Calculated properties

Within HSE06 hybrid DFT, rock-salt ScP (Fm-3m) is found to have a density of states within about 0.2 eV of the Fermi level of 0.081 states/eV per atom.